Calculated properties

According to r²SCAN+rVV10, orthorhombic Ge₂S₃F₂ (space group C222₁) has a volume of 20.2 Å³/atom.

At the r²SCAN+U level, tetragonal CoRuO₄ (space group I4₁md) (remark: not an altermagnet) shows a spin polarisation of a current along its best direction of 0.00 %, a largest altermagnetic splitting of 0.00 eV and a mean altermagnetic splitting of 0.000 eV.

According to r²SCAN+DMFT at 600 K with a fixed double counting, MgCoNi (space group Imma) (double counting: fixed, bands: r2scan, kelvin: 600) has a magnetic ions' share of the states at the poorer edge of the gap by DMFT, taken as 0 if there is no gap or a wide band sets it of 0.00 %.

According to r2SCAN, Ti3B2 (space group Pnnm) has a density of 4.56 g/cm³, an energy above competing phases of 18 meV/atom, a cohesive energy of 5.98 eV/atom and a states at Fermi level of 0.52 per eV per atom.

According to HSE06, HgBeSe2 (space group I-42d) has a theoretical band gap of 1.89 eV.

At the r2SCAN level, trigonal Sr₂Th₄H₁₃ (space group P3m1) shows a density of 7.19 g/cm³, an energy above competing phases of 3 meV/atom, a cohesive energy of 3.64 eV/atom and a states at Fermi level of 0.23 per eV per atom.

At the r²SCAN+rVV10 level, tetragonal GeMoO₅ (space group P4/n) (non-spin-polarized) shows a formation energy of -1.89 eV/atom.

At the r²SCAN+U level, Fe4GeO8 (space group R3m) shows a magnetisation with spins free to turn of 0.00 T and a net moment per magnetic atom with spins free to turn of 0.00 μB.

According to r2SCAN, hexagonal Mn₃Cu₄Si (space group P-6m2) has a volume of 12.6 Å³/atom.

At the r²SCAN+rVV10 level, trigonal In₂AsN (space group P3) shows a net magnetic moment of 0.00 μB/atom.

At the r2SCAN level, orthorhombic Sc₇Si₃ (space group Pnma) shows a density of 3.11 g/cm³, an energy above competing phases of 70 meV/atom, a cohesive energy of 4.80 eV/atom and a states at Fermi level of 0.61 per eV per atom.

At the r²SCAN+rVV10 level, monoclinic CoMn₂S₃ (space group Cc) shows a net magnetic moment of 0.00 μB/atom.

According to diffusion Monte Carlo on cohesion (with LDA's fixed nodes, against r²SCAN), trigonal Sc(IO₃)(SeO₄) (space group P3) has a correction by diffusion Monte Carlo to the cohesive energy of -0.12 eV per atom.

At the PBEsol level, an orthorhombic LaCo₄Ru(011) slab (space group Cmmm) shows a surface energy of 2.03 J/m2.

At the r2SCAN level, orthorhombic Sr₂Lu₂O₅ (space group Pbam) shows a formation energy of -3.43 eV/atom.

According to r2SCAN, Hf5Fe2Cu (space group P4/mmm) (remark: the magnetic order is undecided) has a largest atomic moment of 1.43 μB, a magnetisation of 0.15 T, a size of the spin polarisation at Fermi level of 8 % and a lead of parallel spins over the best other order of 0.0 meV per magnetic atom.